Compound  Symmetry  System  Method  Remark  Bulk modulus B [GPa]
CaAgZnSi$_2$  C2  -  SevenNet-l3i5 (machine-learned potential)  -  72
Fe3CuPtNi7  Pmmm  -  SevenNet-0 (machine-learned potential)  -  166
Nb$_2$Mn$_3$Au  P6$_3$/mmc  -  PET-OMat-S (machine-learned potential)  -  179
CeFeGa2  Cmcm  -  PET-OMat-S (machine-learned potential)  -  73
Mn$_2$Fe$_5$Pt$_3$  P2/m  -  MACE-MPA-0 (machine-learned potential)  -  157
As$_2$STe$_2$  P2/m  -  rev-vdW-DF2  -  38
Ir$_3$NiGe$_4$  Pm  -  MACE-MPA-0 (machine-learned potential)  -  159
CsRhS$_2$  R3m  -  MACE-MPA-0 (machine-learned potential)  -  65
Ag$_2$MgZrSeS$_3$  Pm  -  r2SCAN  -  45
Hf$_4$Ru$_5$Zn  P4/mmm  -  PBEsol  -  213
Au$_4$In  I4/m  -  HSE06  -  127
CuAl  Pm-3m  with the lattice vectors of NiAl  r2SCAN  doubtful  201
CrRh  Pm-3m  -  r2SCAN  -  195
La$_2$MnCo$_3$P$_4$  P-4m2  with the lattice vectors of La$_2$MnIr$_3$P$_4$  SevenNet-0 (machine-learned potential)  -  45
CdMgSeTe  R3m  -  LDA  -  50
CaCrF6  R-3  -  r2SCAN  -  12
CoP$_2$O$_6$  P-31m  with the lattice vectors of CoAs$_2$O$_6$  optPBE-vdW  -  84
Ti4Mn3Fe  I4/mmm  I4/mmm order with 50% unlike pairs  MACE-MPA-0 (machine-learned potential)  -  179
Tl$_3$TeO$_3$F$_3$  R3  -  SevenNet-0 (machine-learned potential)  doubtful: it relaxed to a cell whose proportions differ from the given one's by over 8%  26
Pb3Mg2Se2Te3  R3m  -  PET-OMat-S (machine-learned potential)  -  44
Li$_6$PO$_5$I  F-43m  -  SevenNet-0 (machine-learned potential)  -  51
Ti$_2$Au$_2$AlTl  P-4m2  -  r2SCAN  -  121
K2Au  P6/mmm  -  AM05  -  16
Hf3Zr3CoSb2  P-62m  -  PET-OMat-S (machine-learned potential)  -  115